{"compound": "antipolar Pbca HfO2 (211) slab in vacuum (5 cation layers)", "system": "hkl in the 10.0 × 5.2 × 5.0 Å cell setting, O → 2 F substitution at a coverage of 4 per 89 Å² on each surface", "method": "r2SCAN+rVV10", "remark": "not checked against measurements", "effective coordination number in cation layer 1 (counted from the surface, mean of both faces)": 6.4, "effective coordination number in cation layer 2 (counted from the surface, mean of both faces)": 6.8, "effective coordination number in cation layer 3 (counted from the surface, mean of both faces)": 6.9}
{"compound": "amorphous InGaZnO4", "system": "reaction Zn-O + NH3 → Zn-NH2 + H-O of one molecule with one Zn-O bond, at one 2.01 Å bond picked as typical, with the attacked Zn bonded to 4 O, and the leaving O to 2 Zn and 2 In at angles of 107°, 118° and 127° to the bond", "method": "r2SCAN on r2SCAN+rVV10 geometries", "remark": "not checked against measurements; a learned potential made the glass; other bonds change too; the search is unsure in glasses with a metal", "energy of the molecule beside the bond before it reacts (relative to the free gas and the empty glass) [eV]": 2.59}